TiNbN2(001) surface (I4_1/amd), 4.3 Å film by PET-MAD-S 1.6 (machine-learned potential) → surface energy γ 1.12 J/m2
Ag2Cu2Al(11-20) surface (R3m), 4.2 Å film by EAM (force field) → surface energy γ 1.33 J/m2
NiCuZn2(110) surface (Pmmm), 6.3 Å film by DFT-r2SCAN (remark: doubtful: it includes the strain energy of another functional's geometry) → surface energy γ 1.40 J/m2
rock-salt CaTe (Fm-3m), (110) surface, 15.6 Å film by PET-MAD-S 1.6 (machine-learned potential) → surface energy γ 0.70 J/m2
Ga2AlAs3(010) surface (Imm2), 12.1 Å film by DFT-PBEsol → surface energy γ 0.67 J/m2
CoCu3(110) surface (Pmmm), 6.1 Å film by EAM (force field) → surface energy γ 1.60 J/m2
Hf2TiCN2 (P-3m1), (10-10) surface, 8.3 Å film by MS2 (remark: doubtful: it includes the strain energy of another functional's geometry) → surface energy γ 2.98 J/m2
BaSrRh4Ge4(010) surface (C2/m), 6.3 Å film by MACE-MPA-0 (machine-learned potential) → surface energy γ 1.10 J/m2
Al4P3As(010) surface (Cm), 7.8 Å film by DFT-PBEsol → surface energy γ 0.92 J/m2
E-phase TiNiSi(010) surface, 3.7 Å film by SevenNet-0 (machine-learned potential) → surface energy γ 1.85 J/m2
ZrMoN2(11-20) surface (P-6m2), 4.5 Å film by PET-OMat-S (machine-learned potential) → surface energy γ 1.24 J/m2
SiC(10-10) surface (P6_3/mmc), 12.4 Å film by DFT-PBEsol → surface energy γ 3.34 J/m2 [experimental value: SiC (phase not stated): mean surface energy 2.8 J/m² (ceramic)]
anhydrite (CaSO4) (Cmcm), (100) face, 7.0 Å film by DFT-PBEsol → surface energy γ 0.26 J/m2
Ni2InBi(100) surface (Pmn2_1), 4.0 Å film by DFT-PBEsol → surface energy γ 0.89 J/m2
FeVSi2 (P21), (100) surface, 13.7 Å film by PET-OMat-S (machine-learned potential) → surface energy γ 2.19 J/m2
BaLu2Zr(11-20) surface (P-6m2), 6.9 Å film by PET-OMAD-S (machine-learned potential) → surface energy γ 0.66 J/m2
RuNiSi2 (P21), (100) surface, 13.7 Å film by WC (remark: doubtful: it includes the strain energy of another functional's geometry) → surface energy γ 2.73 J/m2
Pb5S4Se (C2/m), (100) surface, 12.3 Å film by PET-MAD-S 1.6 (machine-learned potential) → surface energy γ 0.41 J/m2
AuInTe2(11-20) surface (P3m1), 6.8 Å film by MACE-MPA-0 (machine-learned potential) → surface energy γ 0.19 J/m2
CoRu(110) surface (P4/mmm), 7.2 Å film by r²SCAN+rVV10 (remark: doubtful: it includes the strain energy of another functional's geometry) → surface energy γ 3.06 J/m2
cubic GaP(110) surface, 9.6 Å film by DFT (LDA) → surface energy γ 0.99 J/m2 [experimental value: surface energy 1.9 J/m² (zinc-blende, (110) face)]
rock-salt HfC(001) surface (Fm-3m), 11.6 Å film by PET-MAD-S 1.6 (machine-learned potential) → surface energy γ 1.80 J/m2 [experimental value: HfC (phase not stated): mean surface energy 1.825 J/m² (1773 K, multiphase equilibrium)]
Nb3B2(100) surface (P4/mbm), 9.2 Å film by MACE-MPA-0 (machine-learned potential) → surface energy γ 2.65 J/m2
Ru2Pt (Immm), (001) surface, 8.3 Å film by DFT-PBE → surface energy γ 3.14 J/m2
TaVN2 (Imm2), (100) surface, 8.5 Å film by DFT-PBEsol → surface energy γ 3.45 J/m2
WGeSi(100) surface (P4/nmm), 11.4 Å film by PET-MAD-S 1.6 (machine-learned potential) → surface energy γ 2.39 J/m2
MgPtO2 (R-3m), (11-20) surface, 5.9 Å film by WC (remark: doubtful: it includes the strain energy of another functional's geometry) → surface energy γ 1.23 J/m2
SiAl2(10-10) surface (P-3m1), 12.3 Å film by PBE+D3 (remark: doubtful: it includes the strain energy of another functional's geometry) → surface energy γ 1.15 J/m2
SnPb3Se2Te2(100) surface (C2/m), 7.2 Å film by DFT-PBE (remark: doubtful: it includes the strain energy of another functional's geometry) → surface energy γ 0.32 J/m2
SrZn2Si2(010) surface (Imm2), 8.9 Å film by DFT (LDA) (remark: doubtful: it includes the strain energy of another functional's geometry) → surface energy γ 0.83 J/m2
zinc-blende CdSe (F-43m), (110) surface, 10.7 Å film by bond-order (force field) → surface energy γ 0.75 J/m2
Al6As2PSb3 (Cm), (010) surface, 12.5 Å film by DFT-PBEsol → surface energy γ 0.62 J/m2